compound & space group & theory & calculated E_gap [eV] \\
\hline
CaHF (calcium fluoride hydride) & No. 129 & DFT-HSE06 & 3.81 \\
CsRb2As & No. 225 & DFT-HSE06 & 1.45 \\